formula, space group, functional, atomic volume [Å³ per atom]
Ba2YAg3O6, P4/mmm, DFT (PBEsol), 16.8